Formula  Symmetry  Case  Functional  Remark  Result  measured
theta-Al₂Cu  I4/mcm  (101) slab, film 3.7 angstroms in thickness  DFT-PBEsol  -  specific surface energy 1.35 J/m²  -
face-centered cubic Al  -  (110) slab, film 5.7 angstroms in thickness  DFT-PBE  doubtful  density of states within about 0.2 eV of the Fermi energy 0.260 states/eV per atom  -
RuCoSi₂  P4/mmm  (110) slab, film 6.2 angstroms in thickness  WC  -  density of states within about 0.2 eV of the Fermi energy 0.427 states/eV per atom  -
cubic AlAs  -  (110) slab, film 6.0 angstroms in thickness  vdW-DF  -  E_vac − E_VBM 5.38 eV  AlAs (F-43m): ionisation energy 6 eV